Calculated properties

crystal; case; theory; remark; reverse barrier (from an intermediate) [eV]
hydroxylated α-cristobalite SiO2(101) (4.9 OH/nm², single silanols); "etch step (*O)SiF3 + HCl(g) + NH3(g) → *OH + NH3(g) + SiClF3(g) (HCl breaking the last Si-O back bond, with NH3 as the proton's relay; once the site has reacted with 2 HF), simulation box with 1.63 nm² in-plane area"; r²SCAN+rVV10; "this method missed its lab check on barriers; a higher saddle may lie on the way; the saddle covers only a later part of the step; the saddle covers only part of the step"; 0.50